Formula & Symmetry & System & Theory & Result \\
\hline
Ba2FePbO6 & P4/mmm, #123 & - & r2SCAN & near-Fermi-level density of states (DOS, window half-width ≈ 0.2 eV) 0.071 states/eV per atom; DOS spin polarization near E_F 51.31 %; largest single-site spin moment (m_max) 3.393 Bohr magnetons \\
SnTe & I41md, #109 & - & PBEsol & near-Fermi-level density of states (DOS, window half-width ≈ 0.2 eV) 0.601 states/eV per atom; mean Fermi speed 4.325 10⁵ m/s \\
Cu3Sn & P63/mmc, #194 & shear strain of +4.5% between the [0001] and [11-20] directions & r2SCAN & near-Fermi-level density of states (DOS, window half-width ≈ 0.2 eV) 0.274 states/eV per atom; strain-induced change in total energy 6.037 meV atom⁻¹; shear stress σ_s 2.887 GPa \\
Sc2Pb & P4/nmm, #129 & - & PBEsol & near-Fermi-level density of states (DOS, window half-width ≈ 0.2 eV) 0.758 states/eV per atom \\